Task: estimate the r2SCAN result for CuNiPdSe4 (#74).
Answer: absolute value of eQV_zz/h at the nickel nucleus 8.00 MHz and highest nuclear quadrupole resonance frequency of nickel 4.04 MHz

Q: What does r2SCAN give for Zr2CoCu (#123)?
A: The absolute value of eQV_zz/h at the cobalt nucleus is 5.12 MHz, the highest nuclear quadrupole resonance frequency of cobalt is 1.10 MHz, the Vzz(Cu) is 0.24 ×10²¹ V/m², the electric field gradient asymmetry η at the copper nucleus is 0.00, the absolute value of eQV_zz/h at the copper nucleus is 1.29 MHz and the highest nuclear quadrupole resonance frequency of copper is 0.643 MHz.

Q: What does r2SCAN+U+rVV10 give for MnGe2Cl6 (#12)?
A: The absolute value of eQV_zz/h at the germanium nucleus is 17.3 MHz and the highest nuclear quadrupole resonance frequency of germanium is 2.68 MHz.

Task: estimate the r2SCAN+rVV10 result for C15H11CrNO3 (#2).
Answer: absolute value of eQV_zz/h at the chromium nucleus 14.1 MHz and highest nuclear quadrupole resonance frequency of chromium 7.04 MHz

Task: estimate the r2SCAN result for ordered Sr1.5Ca0.5Mg (#123).
Answer: absolute value of eQV_zz/h at the magnesium nucleus 0.201 MHz and highest nuclear quadrupole resonance frequency of magnesium 0.060 MHz

Task: estimate the r2SCAN+rVV10 result for C10H9ClN2O (P-1).
Answer: absolute value of eQV_zz/h at the chlorine nucleus 68.0 MHz and highest nuclear quadrupole resonance frequency of chlorine 34.0 MHz

Task: estimate the r2SCAN+U+rVV10 result for Cs2MnAuBr6 (#139).
Answer: absolute value of eQV_zz/h at the manganese nucleus 49.4 MHz and highest nuclear quadrupole resonance frequency of manganese 14.8 MHz

Q: What does r2SCAN give for Sr2GaPaO6 (#14)?
A: The absolute value of eQV_zz/h at the gallium nucleus is 1.33 MHz, the highest nuclear quadrupole resonance frequency of gallium is 0.714 MHz, the Vzz(Pa) is -6.10 ×10²¹ V/m² and the electric field gradient asymmetry η at the protactinium nucleus is 0.90.

Task: estimate the r2SCAN+U result for LiMnO(AsO4) (#2).
Answer: absolute value of eQV_zz/h at the arsenic nucleus 22.4 MHz and highest nuclear quadrupole resonance frequency of arsenic 12.3 MHz

Task: estimate the r2SCAN+rVV10 result for CsK2AgO2 (#139).
Answer: absolute value of eQV_zz/h at the potassium nucleus 10.3 MHz, highest nuclear quadrupole resonance frequency of potassium 5.15 MHz, Vzz(Ag) -27.1 ×10²¹ V/m², electric field gradient asymmetry η at the silver nucleus 0.00, Vzz(O) 8.91 ×10²¹ V/m² and electric field gradient asymmetry η at the oxygen nucleus 0.00

Task: estimate the r2SCAN result for Ba2PdAl2 (#166).
Answer: absolute value of eQV_zz/h at the palladium nucleus 46.7 MHz, highest nuclear quadrupole resonance frequency of palladium 14.0 MHz, Vzz(Al) 2.43 ×10²¹ V/m², electric field gradient asymmetry η at the aluminum nucleus 0.00, absolute value of eQV_zz/h at the aluminum nucleus 8.63 MHz and highest nuclear quadrupole resonance frequency of aluminum 2.59 MHz

Task: estimate the r2SCAN result for YCoNiGa2 (#119).
Answer: absolute value of eQV_zz/h at the gallium nucleus 17.6 MHz and highest nuclear quadrupole resonance frequency of gallium 8.86 MHz

Task: estimate the r2SCAN+rVV10 result for MnTaTe5 (#63).
Answer: absolute value of eQV_zz/h at the tantalum nucleus 222 MHz and highest nuclear quadrupole resonance frequency of tantalum 46.9 MHz

Q: What does r2SCAN give for Tc2H (P-3m1)?
A: The absolute value of eQV_zz/h at the hydrogen nucleus is 0.0041 MHz and the highest nuclear quadrupole resonance frequency of hydrogen is 0.0031 MHz.

Q: What does r2SCAN+U give for KV(CO3)(PO4) (#4)?
A: The absolute value of eQV_zz/h at the vanadium nucleus is 8.27 MHz, the highest nuclear quadrupole resonance frequency of vanadium is 1.75 MHz, the Vzz(C) is 2.74 ×10²¹ V/m², the electric field gradient asymmetry η at the carbon nucleus is 0.64, the Vzz(P) is -2.15 ×10²¹ V/m² and the electric field gradient asymmetry η at the phosphorus nucleus is 0.79.

Q: What does r2SCAN give for BaInAlF6 (#156)?
A: The absolute value of eQV_zz/h at the indium nucleus is 17.6 MHz, the highest nuclear quadrupole resonance frequency of indium is 2.93 MHz, the Vzz(Al) is 0.40 ×10²¹ V/m², the electric field gradient asymmetry η at the aluminum nucleus is 0.00, the absolute value of eQV_zz/h at the aluminum nucleus is 1.43 MHz and the highest nuclear quadrupole resonance frequency of aluminum is 0.429 MHz.

Task: estimate the r2SCAN+rVV10 result for delafossite KCeS2.
Answer: absolute value of eQV_zz/h at the sulfur nucleus 0.513 MHz and highest nuclear quadrupole resonance frequency of sulfur 0.256 MHz

Task: estimate the r2SCAN result for Mg2SbS (#166).
Answer: absolute value of eQV_zz/h at the antimony nucleus 293 MHz, highest nuclear quadrupole resonance frequency of antimony 88.0 MHz, Vzz(S) -0.48 ×10²¹ V/m², electric field gradient asymmetry η at the sulfur nucleus 0.00, absolute value of eQV_zz/h at the sulfur nucleus 0.802 MHz and highest nuclear quadrupole resonance frequency of sulfur 0.401 MHz

Q: What does r2SCAN+rVV10 give for Li2BaSnTe4 (#121)?
A: The absolute value of eQV_zz/h at the barium nucleus is 4.88 MHz, the highest nuclear quadrupole resonance frequency of barium is 2.44 MHz, the Vzz(Sn) is 0.62 ×10²¹ V/m², the electric field gradient asymmetry η at the tin nucleus is 0.00, the Vzz(Te) is 49.2 ×10²¹ V/m² and the electric field gradient asymmetry η at the tellurium nucleus is 0.00.

Q: What does r2SCAN give for Y3Co2In (#123)?
A: The absolute value of eQV_zz/h at the indium nucleus is 170 MHz and the highest nuclear quadrupole resonance frequency of indium is 28.4 MHz.

Q: What does r2SCAN give for KNa3Cu2As2 (#6)?
A: The absolute value of eQV_zz/h at the copper nucleus is 45.6 MHz and the highest nuclear quadrupole resonance frequency of copper is 23.0 MHz.

Q: What does r2SCAN give for Ir2MnGa (P4/mmm)?
A: The absolute value of eQV_zz/h at the gallium nucleus is 9.27 MHz and the highest nuclear quadrupole resonance frequency of gallium is 4.91 MHz.

Q: What does r2SCAN+rVV10 give for C11H14AuCl4NOS (#2)?
A: The absolute value of eQV_zz/h at the oxygen nucleus is 11.4 MHz, the highest nuclear quadrupole resonance frequency of oxygen is 3.09 MHz, the Vzz(S) is 16.2 ×10²¹ V/m², the electric field gradient asymmetry η at the sulfur nucleus is 0.44, the absolute value of eQV_zz/h at the sulfur nucleus is 27.2 MHz and the highest nuclear quadrupole resonance frequency of sulfur is 14.0 MHz.

Q: What does r2SCAN+rVV10 give for Zr3GeTe3 (#214)?
A: The absolute value of eQV_zz/h at the germanium nucleus is 1.51 MHz, the highest nuclear quadrupole resonance frequency of germanium is 0.251 MHz, the Vzz(Te) is 7.64 ×10²¹ V/m² and the electric field gradient asymmetry η at the tellurium nucleus is 0.01.

Task: estimate the r2SCAN result for TlAgMgF6 (#102).
Answer: absolute value of eQV_zz/h at the magnesium nucleus 1.78 MHz and highest nuclear quadrupole resonance frequency of magnesium 0.521 MHz

Q: What does r2SCAN+rVV10 give for Ca5GeBi2 (#62)?
A: The absolute value of eQV_zz/h at the bismuth nucleus is 113 MHz and the highest nuclear quadrupole resonance frequency of bismuth is 17.9 MHz.

Task: estimate the r2SCAN result for CsBaSbF6 (P3).
Answer: absolute value of eQV_zz/h at the barium nucleus 108 MHz, highest nuclear quadrupole resonance frequency of barium 53.9 MHz, Vzz(Sb) -22.7 ×10²¹ V/m², electric field gradient asymmetry η at the antimony nucleus 0.00, absolute value of eQV_zz/h at the antimony nucleus 298 MHz and highest nuclear quadrupole resonance frequency of antimony 89.3 MHz

Q: What does r2SCAN give for CaPtV2O8 (#164)?
A: The absolute value of eQV_zz/h at the vanadium nucleus is 0.821 MHz and the highest nuclear quadrupole resonance frequency of vanadium is 0.176 MHz.

Task: estimate the r2SCAN+rVV10 result for La4Sb2O (#139).
Answer: absolute value of eQV_zz/h at the oxygen nucleus 3.84 MHz and highest nuclear quadrupole resonance frequency of oxygen 1.15 MHz

Q: What does r2SCAN give for Ti4ZnBi (#65)?
A: The absolute value of eQV_zz/h at the bismuth nucleus is 49.7 MHz and the highest nuclear quadrupole resonance frequency of bismuth is 7.75 MHz.

Q: What does r2SCAN give for RbBe2(BO3)F2 (#167)?
A: The absolute value of eQV_zz/h at the beryllium nucleus is 0.210 MHz, the highest nuclear quadrupole resonance frequency of beryllium is 0.105 MHz, the Vzz(B) is 2.62 ×10²¹ V/m², the electric field gradient asymmetry η at the boron nucleus is 0.00, the absolute value of eQV_zz/h at the boron nucleus is 2.57 MHz and the highest nuclear quadrupole resonance frequency of boron is 1.29 MHz.

Q: What does r2SCAN+rVV10 give for ordered In0.5Al0.5F3 (#12)?
A: The absolute value of eQV_zz/h at the aluminum nucleus is 2.41 MHz and the highest nuclear quadrupole resonance frequency of aluminum is 0.669 MHz.